Computed values

| Formula | System | Theory | Remark | Migration barrier of the pair of substitutional Mg and a vacancy on Cu sites (along [-101]) [eV] | Migration barrier of the pair of substitutional Mg and a vacancy on Cu sites (along [1-21]) [eV] |
|---|---|---|---|---|---|
| diffusion of Mg along the Cu(111)–Ru(0001) coincidence boundary | matched at 13:12 surface cells, rotated by 16.1°, Ru strained by -2.7% and -2.7% | PBEsol | the same calculation in r2SCAN missed its lab check; an idealized interface | 0.84 | 0.84 |